Compound, Space group, Functional, Result
Sr-In-Ga compound SrInGa3, Cmcm, r2SCAN meta-GGA, gallium 4p occupation number per atom 2.4; E_F-referenced center of mass of the occupied Ga 4p partial DOS -2.88 eV
Rb2K2OCl2, I4/mmm, r2SCAN+rVV10, rubidium 4p occupation number per atom 6.0; centroid of the occupied Rb 4p PDOS (E_VBM = 0) -12.09 eV; potassium 3p occupation number per atom 6.0; centroid of the occupied K 3p PDOS (E_VBM = 0) -13.76 eV; oxygen 2p occupation number per atom 5.4; centroid of the occupied O 2p PDOS (E_VBM = 0) -0.54 eV